According to LDA, CsMnVCl6 in P312 has a total magnetic moment per atom of 0.78 Bohr magnetons per atom.